{"formula": "clean W(110)", "case": "reaction triazole → C2H2N3* + H* (by N-H scission; triazole = 1,2,4-triazole), 1.13 nm² cell", "xc": "optB88-vdW//r2SCAN+rVV10", "remark": "r2SCAN+rVV10 missed its lab check on barriers", "Ea from the adsorbed state [eV]": 1.20, "apparent activation energy relative to the separated reactants [eV]": -0.84}
{"formula": "F-terminated Si(100)-(2×1), one F per dimer atom", "case": "etch step (*Si)2(*SiF)Si• + C2F6(g) → (*Si)2(*SiF)SiF + CF3(CF2)(g) (the dangling bond taking F from C2F6), 1.18 nm² cell", "xc": "HSE06-D3(BJ)//r2SCAN+rVV10", "remark": "this method missed its lab check on barriers; semilocal DFT tends to lower or remove radicals' barriers", "intrinsic activation energy (relative to the adsorbed reactant) [eV]": 1.30, "ETS relative to the separated reactants [eV]": 1.09, "backward barrier from the adsorbed product state [eV]": 1.54, "overall barrier including desorption (largest rise from any state to a later one) [eV]": 1.30}
{"formula": "clean TiN(100)", "case": "reaction Ru(EtCp)2 → C14H17Ru* + H* (by C-H scission, on the surface's metal atoms; Ru(EtCp)2 = bis(ethylcyclopentadienyl)ruthenium) at a full inhibitor layer of pivalic acid (bound by tBuCOOH → C5H9O2* + ½ H2; 3.9 per nm²), 1.78 nm² cell", "xc": "rev-vdW-DF2//r2SCAN+rVV10", "remark": "not checked against measurements; from a constrained structure, not a true saddle; its electronic state is in doubt; the reference layer relaxed to a lower form", "Ea from the adsorbed state [eV]": 3.23}
{"formula": "bare (010) face of beta-phase Ga2O3", "case": "ligand transfer O* + CCl4 → O-CCl3* + Cl*, which hands Cl to a top Ga atom (originally bonded to 3 O), 1.37 nm² cell", "xc": "RPBE//r2SCAN+rVV10", "remark": "not checked against measurements; its electronic state is in doubt; the path was followed in a higher electronic state; the surface is metastable, as it has a lower form", "intrinsic activation energy (relative to the adsorbed reactant) [eV]": 0.34, "ETS relative to the separated reactants [eV]": 0.61, "reverse activation barrier, Ea,rev [eV]": 2.72, "overall barrier (largest rise from any state to a later one) [eV]": 0.61}